Computed values

the transition state of the gas-phase reaction Ru(C2H5)Cp(CO)2 + SiCl(OSiH3)3 → RuCpCl(CO)2 + Si(OSiH3)3(CH2CH3) (singlet path, step 1 of 2; second reactant: a molecular model of a chloride; surface modeled: silica) was studied in ωB97X-D3(BJ), where its scissile Ru–C bond distance equals 2.19 Å, its Mayer bond order for the ruthenium–carbon bond that undergoes cleavage in the reaction equals 0.72, its scissile Si–Cl bond distance equals 2.46 Å, its Mayer bond order for the silicon–chlorine bond that undergoes cleavage in the reaction equals 0.56, its Ru-Cl bond distance (bond that forms during the reaction) equals 4.05 Å and its Ru-Cl Mayer bond order (bond formed by the reaction) equals 0.00.

the gas-phase ligand exchange RuCp2 + Al(CH3)3 → Ru(CH3)Cp + Al(CH3)2Cp was studied in ωB97X-D3(BJ), where its length of the newly formed Ru–C bond in the first product equals 2.05 Å, its Mayer bond order of the new Ru-C bond in the first product equals 0.94, its first product's Hirshfeld charge on ruthenium equals 0.37 e, its r_Al–C (new bond in product 2) equals 2.26 Å, its Mayer bond order of the new Al-C bond in the second product equals 1.88 and its partial atomic charge of aluminum in the second product (Hirshfeld method) equals 0.50 e.

the gas-phase silylation Ru(CH3)Cp(CO)2 + SiH4 → Ru(SiH3)(CH3)(CO)2 + CpH was studied in ωB97X-D3(BJ), where its length of the first reactant's ruthenium–carbon bond undergoing reaction equals 2.25 Å, its BO_Mayer(Ru–C) of the reacting bond in reactant 1 equals 1.84, its q_Hirshfeld(Ru) in the first reactant equals 0.33 e, its H–Si bond length (reacting bond, second reactant) equals 1.48 Å and its second-reactant Mayer bond order for the H–Si bond that undergoes reaction equals 0.96.

Within ωB97X-D3(BJ), the transition state of the gas-phase reaction RuCp2 + SiH(NH2)3 → RuHCp + Si(NH2)3(cyclo[CHCHCHCHCH]) (singlet path; second reactant: a molecular model of a hydride on nitride; surface modeled: silicon nitride) (remark: another of the model's groups binds in the highest saddle, which may lie too low) is found to have a Ru-C distance (breaking bond) of 2.32 Å, a Mayer bond order (MBO) of the Ru–C bond being broken of 0.34, a Si-H distance (breaking bond) of 1.73 Å, a Mayer bond order (MBO) of the Si–H bond being broken of 0.47, a forming Ru–H bond length of 1.65 Å and a Mayer bond order (MBO) of the Ru–H bond being formed of 0.48.

gaseous Ru(CO)4⁺ (doublet, cation of: tetracarbonylruthenium) was studied in ωB97X-D3(BJ), where its distance from the ruthenium centre to a ligand carbon atom equals 2.000 Å, its C-Ru-C bond angle (min.) equals 90 ° and its largest ∠C–Ru–C equals 180 °.

Within ωB97X-V, the transition state of the gas-phase protolysis Ru(C2H5)Cp(CO)2 + HCl → Ru(C2H5)Cl(CO)2 + CpH (singlet path) is found to have a Ru-C distance (breaking bond) of 2.32 Å, a Mayer bond order (MBO) of the Ru–C bond being broken of 1.04, a H-Cl distance (breaking bond) of 1.33 Å, a Mayer bond order (MBO) of the H–Cl bond being broken of 0.82, a forming Ru–Cl bond length of 2.83 Å and a Mayer bond order (MBO) of the Ru–Cl bond being formed of 0.26.

gaseous Ru(CO) (name: carbonylruthenium) was studied in ωB97X-D3(BJ), where its distance between Ru and C equals 1.804 Å.

the product complex of the gas-phase protolysis Ru(EtCp)2 + HCl → Ru(EtCp)Cl + EtCpH (singlet; EtCpH: 1-ethylcyclopentadiene) was studied in ωB97X-D3(BJ), where its scissile Ru–C bond distance equals 2.11 Å, its Mayer bond order for the ruthenium–carbon bond that undergoes cleavage in the reaction equals 2.33, its scissile H–Cl bond distance equals 2.45 Å, its Mayer bond order for the hydrogen–chlorine bond that undergoes cleavage in the reaction equals 0.00, its Ru-Cl bond distance (bond that forms during the reaction) equals 2.41 Å and its Ru-Cl Mayer bond order (bond formed by the reaction) equals 0.75.

Within ωB97X-D3(BJ), gaseous Ru(CO)(NH3) (name: ammine(carbonyl)ruthenium) is found to have a distance between Ru and C of 1.827 Å, a distance between Ru and N of 2.240 Å and an angle between the Ru–C and Ru–N bonds of 179 °.

the gas-phase protolysis RuCp2 + CH3OH → Ru(CH3O)Cp + CpH was studied in ωB97X-D3(BJ), where its length of the first reactant's ruthenium–carbon bond undergoing reaction equals 2.17 Å, its BO_Mayer(Ru–C) of the reacting bond in reactant 1 equals 2.44, its q_Hirshfeld(Ru) in the first reactant equals 0.30 e, its H–O bond length (reacting bond, second reactant) equals 0.96 Å and its second-reactant Mayer bond order for the H–O bond that undergoes reaction equals 0.98.

the transition state of the gas-phase ligand exchange Ru(EtCp)2 + AlCl3 → Ru(EtCp)Cl + Al(EtCp)Cl2 (singlet path, step 1 of 2) was studied in ωB97X-D3(BJ), where its scissile Ru–C bond distance equals 2.15 Å, its Mayer bond order for the ruthenium–carbon bond that undergoes cleavage in the reaction equals 1.86, its scissile Al–Cl bond distance equals 2.16 Å, its Mayer bond order for the aluminum–chlorine bond that undergoes cleavage in the reaction equals 0.88, its Ru-Cl bond distance (bond that forms during the reaction) equals 2.89 Å and its Ru-Cl Mayer bond order (bond formed by the reaction) equals 0.22.

the product complex of the gas-phase silylation Ru(MeCp)2 + SiH4 → Ru(MeCp)(SiH3) + MeCpH (singlet; MeCpH: 1-methylcyclopentadiene) was studied in ωB97X-D3(BJ), where its scissile Ru–C bond distance equals 2.12 Å, its Mayer bond order for the ruthenium–carbon bond that undergoes cleavage in the reaction equals 2.32, its scissile H–Si bond distance equals 2.46 Å, its Mayer bond order for the hydrogen–silicon bond that undergoes cleavage in the reaction equals 0.00, its Ru-Si bond distance (bond that forms during the reaction) equals 2.38 Å and its Ru-Si Mayer bond order (bond formed by the reaction) equals 0.79.

the gas-phase reaction Ru(C2H5)Cp(CO)2 + cyclo[OSiH2OSiH2OSiH2OSiH2] → Ru(OSiH2OSiH2OSiH2OSiH2CH2CH3)Cp(CO)2 (second reactant: a molecular model of a siloxane ring of four Si; surface modeled: silica) was studied in ωB97X-D3(BJ), where its r(Ru···C) in the product (cleaved bond) equals 5.84 Å, its Ru-C Mayer BO (cleaved bond, product) equals 0.00, its product Ru-O bond length (bond formed by the reaction) equals 2.07 Å, its BO_Mayer(Ru–O) of the new bond in the product equals 0.54, its product Si-C bond length (bond formed by the reaction) equals 1.87 Å and its BO_Mayer(Si–C) of the new bond in the product equals 1.07.

Within ωB97X-D3(BJ), the gas-phase reaction Ru(EtCp)(dmpd) + C6H5OH → Ru(OC6H5)(dmpd) + EtCpH (second reactant: a molecular model of a phenolic hydroxyl; surface modeled: an oxidised carbon mask, or a resist; EtCpH: 1-ethylcyclopentadiene, dmpd: 2,4-dimethylpentadienyl) is found to have a length of the first reactant's ruthenium–carbon bond undergoing reaction of 2.18 Å, a BO_Mayer(Ru–C) of the reacting bond in reactant 1 of 2.23, a q_Hirshfeld(Ru) in the first reactant of 0.34 e, a H–O bond length (reacting bond, second reactant) of 0.96 Å and a second-reactant Mayer bond order for the H–O bond that undergoes reaction of 0.96.

Within ωB97X-D3(BJ), the gas-phase protolysis Ru(C2H5)Cp(CO)2 + HI → Ru(C2H5)I(CO)2 + CpH is found to have a length of the first reactant's ruthenium–carbon bond undergoing reaction of 2.25 Å, a BO_Mayer(Ru–C) of the reacting bond in reactant 1 of 1.82, a q_Hirshfeld(Ru) in the first reactant of 0.33 e, a H–I bond length (reacting bond, second reactant) of 1.61 Å and a second-reactant Mayer bond order for the H–I bond that undergoes reaction of 0.99.

Within ωB97X-D3(BJ), an intermediate of the gas-phase silylation RuCp2 + SiH4 → Ru(SiH3)Cp + CpH (S = 0, its only reacting bonds being the original Ru–C and the newly formed Ru–Si) is found to have a scissile Ru–C bond distance of 2.13 Å, a Mayer bond order for the ruthenium–carbon bond that undergoes cleavage in the reaction of 1.78, a scissile H–Si bond distance of 2.15 Å, a Mayer bond order for the hydrogen–silicon bond that undergoes cleavage in the reaction of 0.17, a Ru-Si bond distance (bond that forms during the reaction) of 2.34 Å and a Ru-Si Mayer bond order (bond formed by the reaction) of 0.88.

Within ωB97X-D3(BJ), the product complex of the gas-phase protolysis RuCp2 + CH3OH → Ru(CH3O)Cp + CpH (singlet) is found to have a scissile Ru–C bond distance of 2.12 Å, a Mayer bond order for the ruthenium–carbon bond that undergoes cleavage in the reaction of 2.46, a scissile H–O bond distance of 2.19 Å, a Mayer bond order for the hydrogen–oxygen bond that undergoes cleavage in the reaction of 0.00, a Ru-O bond distance (bond that forms during the reaction) of 2.04 Å and a Ru-O Mayer bond order (bond formed by the reaction) of 0.67.

Within ωB97X-D3(BJ), the gas-phase protolysis Ru(EtCp)(dmpd) + N2H4 → Ru(NH2NH)(dmpd) + EtCpH (EtCpH: 1-ethylcyclopentadiene, dmpd: 2,4-dimethylpentadienyl) is found to have a length of the first reactant's ruthenium–carbon bond undergoing reaction of 2.18 Å, a BO_Mayer(Ru–C) of the reacting bond in reactant 1 of 2.23, a q_Hirshfeld(Ru) in the first reactant of 0.34 e, a H–N bond length (reacting bond, second reactant) of 1.02 Å and a second-reactant Mayer bond order for the H–N bond that undergoes reaction of 0.99.

the product complex of the gas-phase ligand exchange Ru(C2H5)Cp(CO)2 + AlI3 → RuCpI(CO)2 + Al(C2H5)I2 (singlet state) was studied in ωB97X-D3(BJ), where its scissile Ru–C bond distance equals 5.81 Å, its Mayer bond order for the ruthenium–carbon bond that undergoes cleavage in the reaction equals 0.00, its scissile Al–I bond distance equals 2.66 Å, its Mayer bond order for the aluminum–iodine bond that undergoes cleavage in the reaction equals 0.62, its Ru-I bond distance (bond that forms during the reaction) equals 2.66 Å and its Ru-I Mayer bond order (bond formed by the reaction) equals 0.77.

Within ωB97X-D3(BJ), the transition state of the gas-phase ligand exchange Ru(C2H5)Cp(CO)2 + SiH2Cl2 → RuCpCl(CO)2 + SiH2ClCH2CH3 (on the singlet potential energy surface) is found to have a Ru-C distance (breaking bond) of 2.90 Å, a Mayer bond order (MBO) of the Ru–C bond being broken of 0.17, a Si-Cl distance (breaking bond) of 2.65 Å, a Mayer bond order (MBO) of the Si–Cl bond being broken of 0.37, a forming Ru–Cl bond length of 3.09 Å and a Mayer bond order (MBO) of the Ru–Cl bond being formed of 0.26.

Within ωB97X-D3(BJ), the gas-phase ligand exchange Ru(C2H5)Cp(CO)2 + AlI3 → RuCpI(CO)2 + Al(C2H5)I2 is found to have a length of the first reactant's ruthenium–carbon bond undergoing reaction of 2.13 Å, a BO_Mayer(Ru–C) of the reacting bond in reactant 1 of 0.91, a q_Hirshfeld(Ru) in the first reactant of 0.33 e, an Al–I bond length (reacting bond, second reactant) of 2.43 Å, a second-reactant Mayer bond order for the Al–I bond that undergoes reaction of 1.29 and an Al Hirshfeld charge (reactant 2) of 0.35 e.

Within ωB97X-D3(BJ), the reactant complex of the gas-phase reaction Ru(C2H5)Cp(CO)2 + Si(OH)(NH2)3 → Ru(OSi(NH2)3)(C2H5)(CO)2 + CpH (singlet; second reactant: a molecular model of a silanol on nitride; surface modeled: silicon nitride) is found to have a scissile Ru–C bond distance of 2.25 Å, a Mayer bond order for the ruthenium–carbon bond that undergoes cleavage in the reaction of 1.90, a scissile H–O bond distance of 0.97 Å, a Mayer bond order for the hydrogen–oxygen bond that undergoes cleavage in the reaction of 0.89, a Ru-O bond distance (bond that forms during the reaction) of 3.63 Å and a Ru-O Mayer bond order (bond formed by the reaction) of 0.00.

the transition state of the gas-phase silylation Ru(dmpd)2 + SiH4 → Ru(SiH3)(dmpd) + Hdmpd (singlet path; Hdmpd: 2,4-dimethyl-1,3-pentadiene, dmpd: 2,4-dimethylpentadienyl) was studied in ωB97X-D3(BJ), where its Ru-C distance (breaking bond) equals 2.17 Å, its Mayer bond order (MBO) of the Ru–C bond being broken equals 1.97, its H-Si distance (breaking bond) equals 2.01 Å, its Mayer bond order (MBO) of the H–Si bond being broken equals 0.20, its forming Ru–Si bond length equals 2.38 Å and its Mayer bond order (MBO) of the Ru–Si bond being formed equals 0.80.

Within ωB97X-D3(BJ), gaseous Ru(C4H6)⁻ (doublet, anion of: (butadiene)ruthenium) is found to have a distance from the ruthenium centre to a ligand carbon atom of 2.061 Å.